ScHfAg in Pnma, (001) slab, 18.1 Å film | PBEsol | work function 3.82 eV